crystal; case; theory; remark; result
Nb_Ni substitutional defect 4.4 Å beneath the Ni-terminated (100) surface of δ-Ni2Si; shortest axis b, longest axis c; RPBE on rescaled rev-vdW-DF2 geometries; "the same calculation in rev-vdW-DF2 missed its lab check on pure metals; the clean slab may be magnetic"; substitution energy ΔE_sub (Nb source: solid Nb, Ni sink: bulk ferromagnetic Ni) 0.75 eV
HI* dissociation into H* and I* on N(CH3)2-covered Mo(110) (N(CH3)2 coverage 4.5 nm⁻²); lateral cell area: 1.12 nm²; RPBE//rev-vdW-DF2; "the layer rearranges into a higher form than its reference, and a lower one may exist; the saddle is mainly another motion than the bond's breaking"; activation energy of the reverse reaction from the separately adsorbed products 2.51 eV
uncovered (111) face of aluminum; "C atom (in C12H10Co2O6; bonded to H, C and 2 Co) of reacted dicobalt hexacarbonyl tert-butylacetylene (rearranged), surface coverage 0.91 nm⁻²"; RPBE ΔSCF on r²SCAN+rVV10 geometries; "not checked against measurements; other products may be lower; a charge-transfer final state, so the main line may lie higher"; core-level C 1s binding-energy shift (relative to C bonded to H, C and 2 Co in gaseous CCTBA, after adding the adsorbate-free surface's work function) -2.11 eV
gaseous Co(tBu-dad)2; name: bis(1,4-di-tert-butyl-1,4-diazabutadiene)cobalt; binary-encounter-Bethe (BEB) theory on Hartree-Fock orbitals with an ωB97M-V threshold; "not checked against measurements; its ionization threshold is unsure; spin-contaminated"; "Maxwellian electron-impact ionization rate coefficient at Te = 2 eV 2.8e-15 m³/s; Maxwellian electron-impact ionization rate coefficient at Te = 3 eV 1.4e-14 m³/s; Maxwellian electron-impact ionization rate coefficient at Te = 5 eV 7.8e-14 m³/s; Maxwellian electron-impact ionization rate coefficient at Te = 10 eV 3.9e-13 m³/s"